formula; space group; system; theory; result; lab value
aluminium; -; +1.6% equibiaxial strain in (111); r2SCAN meta-GGA; resistivity ρ at 300 K 2.3 μΩ·cm; unstrained Al (Fm-3m): resistivity = 2.65 μΩ cm (bulk metal)
Sr3NBi; Pm-3m, cubic; -; DFT-LDA; volume 26.8 Å^3/atom; -
rock-salt CaS; Fm-3m; at 1 GPa; DFT (PBEsol); ε(0) 11.3; CaS (Fm-3m) at ambient pressure: static permittivity = 9.3
AuAg2Sn; P3m1, trigonal; -; DFT (PBEsol); volume 18.8 Å^3/atom; -
ZrVC2; P4/mmm, tetragonal; -; DFT-LDA; "average DOS within approximately ±0.2 eV of the Fermi level 0.462 states/eV per atom; mean Fermi velocity ⟨vF⟩ 4.044 10⁵ m/s"; -
wurtzite zinc(II) sulfide; -; +0.75% equibiaxial strain in (0001); DFT (PBEsol); "a-axis lattice constant 3.807 angstrom; c-axis length 6.172 angstrom; crystallographic density Dx 4.178 g/cm3; average distance from each atom to its closest neighbor 2.324 angstrom; shortest Zn nearest-neighbour distance 2.324 angstrom; longest center-to-vertex distance in the Zn coordination polyhedron 2.326 angstrom"; "unstrained ZnS (2H wurtzite, P63mc): a = 3.823, c = 6.256 Å (pure end member of linear composition fit); unstrained ZnS (wurtzite 2H, P63mc): density = 4.09 g/cm³ (X-ray density)"
ZrVB2; P4/mmm, tetragonal; -; DFT (PBEsol); ΘD (elastic) 644.6 K; -
cubic barium difluoride; Fm-3m, cubic; -1.2% axial strain in the [001] direction; B3LYP; calculated Eg 9.09 eV; unstrained BaF2 (Fm-3m): band gap = 10.5 eV